TaScSr₂O₆ (C2/m) by PBEsol (remark: doubtful: it includes the strain energy of another functional's geometry) => formation energy -3.27 eV/atom